DFT results

Q: What does r2SCAN+rVV10 give for a two-dimensional crystal of GeSeTe (space group No. 25) (2 layers)?
A: The D(E) averaged from about 0.2 eV below to about 0.2 eV above E_F is 0.287 states/eV per atom.

Q: What does DFT (PBEsol) give for nitrogen on the oxygen site (site 1 of 4) in Mg7ZnO8 (space group No. 47) (1 in 16)?
A: The cell spin magnetic moment is 0.999 μ_B and the largest local magnetic moment (spin contribution) is 0.448 μ_B.

Q: What does r2SCAN meta-GGA give for RhCo3Pt2 (space group No. 164)?
A: The magnetic moment is 1.21 Bohr magnetons per atom.

Task: estimate the DFT (PBEsol) result for BeZn3S4 (1 0 0) (space group No. 121) (5.2 Å film).
Answer: ionization potential (IP) 6.12 eV

Q: What does HSE06 hybrid DFT give for vanadium on the scandium site (next to 2 C and 1 N) in Sc4CNSe2 (space group No. 10) (1 in 16)?
A: The energy of substitution is 1.23 eV.

Task: estimate the HSE06 hybrid DFT result for Ca2Au2AsSb (11-20) (space group No. 156) (6.8 Å film).
Answer: electron affinity 3.12 eV

Q: What does HSEsol give for AuSn2Sb (10-10) (space group No. 166) (7.3 Å film) (remark: doubtful: it includes the strain energy of another functional's geometry)?
A: The surface energy σ is 0.42 J/m2.

Q: What does v2-sregTM give for Ca2Pd2Bi (1 0 0) (space group No. 127) (7.8 Å film) (remark: doubtful)?
A: The D(E) averaged from about 0.2 eV below to about 0.2 eV above E_F is 0.352 states/eV per atom.